DFT results

[PBEsol ΔSCF on r2SCAN+rVV10 geometries] hydroxylated cubic bixbyite In2O3(111) (3.4 bridging OH/nm²), Br atom (bonded to In of the surface; accepting an H bond from O) of reacted HBr (split into Br (on In) and H (on O)), surface coverage 0.56 nm⁻² (remark: its lab check passed, but had no case like this; other products may be lower): core-level Br 3d5/2 binding energy (from the vacuum level of the adsorbate-free surface, calibrated to one measured line) = 73.05 eV
[r2SCAN ΔSCF on r2SCAN+rVV10 geometries] Ru(0001) with one hcp-bound O atom per four top-layer Ru atoms (2×2 periodicity), Br atom (bonded to Si, and to Ru of the surface; one of 3 alike) of intact adsorbed SiBr4, surface coverage 0.99 nm⁻² (remark: its lab check passed, but had no case like this; at best metastable, as a reacted form is lower): core-level Br 3d5/2 binding energy (from the Fermi level, calibrated to one measured line) = 69.29 eV